First-principles data

Calculations on C1 Y3 Zn1 (Pm-3m, No. 221) with AM05 yield a mean atomic volume of 23 Å3/atom. Calculations on Zr2SnC MAX phase (P63/mmc) with MS2 yield a DOS near EF (about ±0.2 eV) of 0.390 states/eV per atom. Calculations on C1 Ge2 Sn1 (R3m, No. 160) with r2SCAN yield an a of 3.781 Å, a c-axis length of 18.76 Å, a crystal density of 5.918 g/cm^3, an avg. NN distance rNN of 2.164 Å and a mean nearest-neighbour distance of Ge of 2.186 Å. With rev-vdW-DF2, we obtain for 1T-hafnium disulfide a mean atomic volume of 22 Å3/atom. Calculations on TiZn2 (P-62m) with r2SCAN (remark: doubtful) yield a ρph(300 K) in the ab plane of 69.53 μΩ·cm, a phonon-limited resistivity along the c axis at 300 K of 27.30 μΩ·cm, an electron-phonon mass enhancement parameter λ of 0.160 and a mean free path of electrons at 300 K of 7.501 nm. With vdW-DF3-opt2, we obtain for ordered BeS0.5Se0.5 (P-4m2, No. 115) (+2% biaxial strain in the (100) plane, other dimensions held) a calculated band gap of 2.4 eV. With r2SCAN, we obtain for AuCuHgSnS4 (I-4) a lowest zone-center optical phonon frequency (negative if imaginary) of -37.60 cm-1. Calculations on CaAgI2Br (C2) with PBEsol yield a lowest zone-center optical phonon frequency (negative if imaginary) of 15.96 cm-1, a one-third of the trace of the high-frequency dielectric tensor of 4.853 and a direction-averaged n(0) of 2.203. Calculations on Cr1 N3 Sc2 (I4/mmm, No. 139) (on the lattice of Sc2TiN3) with PBEsol yield a DOS near EF (about ±0.2 eV) of 0.307 states/eV per atom, a degree of spin polarisation around EF of 66.88 % and a largest local magnetic moment (spin contribution) of 2.322 Bohr magnetons. Calculations on NaLiGeF6 (P312) with r2SCAN+D3(BJ)-ATM (remark: without LO-TO splitting) yield a highest optical phonon frequency at Γ of 616 cm-1. Calculations on Ca1 Cu2 Se4 Si1 (I-42m, No. 121) with PBEsol yield a conduction-band effective mass of 0.15 mₑ. With PBEsol, we obtain for La1 Si6 Y2 (P6/mmm, No. 191) a crystal density of 4.626 g/cm^3, an avg. NN distance rNN of 2.572 Å, an a of 7.086 Å, a c-axis length of 4.006 Å and an average distance from the Y site to its 12 nearest neighbors of 3.087 Å.